Calculated properties

trigonal In3GaB2P6 (P3m1) by GGA-PBEsol → Voigt–Reuss–Hill shear modulus 38.82 GPa, Hill Young's modulus EH 100.5 GPa, elastic constant C11 120.5 GPa, elastic constant C12 54.11 GPa, elastic constant C13 47.23 GPa, elastic constant C33 209.2 GPa
NaLi2Nb3O6 (Cm) by DFT-LDA → calculated band-gap energy 1.6 eV
orthorhombic Cd2Hg3S3Se2 (Imm2) by PET-OMAD-S (machine-learned potential) (remark: without LO-TO splitting) → ω_max(Γ) 261 cm-1
rhombohedral ZnSiN2 (R-3m), uniaxial strain ∥ [0001]: +1.6% by HSE06@PBE → calculated direct gap Eg,dir 4.244 eV
NaYSeTe (R3m) by vdW-DF-C09 → elastic constant C13 24.84 GPa, elastic constant C33 58.63 GPa, elastic constant C44 26.91 GPa, ν (Hill average) 0.235, aggregate compressional wave velocity VP 4.010 km/s, isotropic aggregate VS 2.361 km/s
tetragonal MgVGe (P4/nmm), under 4 GPa by r²SCAN+SOC → calculated band-gap energy 0.0 eV
cubic YInF6 (Fm-3m) by GGA-PBEsol (remark: without LO-TO splitting) → ω_max(Γ) 607 cm-1
cubic Ni3AuIn8 (Pm-3m) by r²SCAN → ρ 8.665 g/cm^3, mean NN distance 2.700 Å, cell length a 6.279 Å, Au–neighbour distance averaged over the 8 closest atoms 2.807 Å, Ni–neighbour distance averaged over the 8 closest atoms 2.691 Å
orthorhombic Ga3AlAsSb3 (Pmm2), -2.4% (100) biaxial strain by r²SCAN → cell length a 4.323 Å, b-axis lattice constant 8.328 Å, c-axis lattice parameter 5.862 Å, ρ 5.322 g/cm^3, mean NN distance 2.529 Å, shortest Ga–X distance (X in the first shell) 2.448 Å
trigonal SnGeTiO6 (P312) by SOGGA11 → calculated band-gap energy 2.6 eV
cubic Ca6ZrSe8 (Fm-3m), -2.4% (111) biaxial strain by GGA-PBEsol → static relative permittivity 14
cubic ZnGaAl (F-43m) by HISS → calculated band-gap energy 0.0 eV
tetragonal Ca3Sc2Os (P4/mmm) by WC → N(E) within ~0.2 eV of EF 0.883 states/eV per atom
orthorhombic InGaAl3P5 (Imm2), under biaxial strain of +1% in the (001) plane, other dimensions fixed by HSE → calculated band-gap energy 2.3 eV
rhombohedral CaHgBr2 (R-3m) by PET-OMat-S (machine-learned potential) → bulk modulus K 5 GPa
rhombohedral NaAg2GaCl6 (R3) by r²SCAN → ρ 3.798 g/cm^3, mean NN distance 2.466 Å, cell length a 6.700 Å, c-axis lattice parameter 17.58 Å, ⟨d⟩ from the Ga site to its 6 NNs 2.383 Å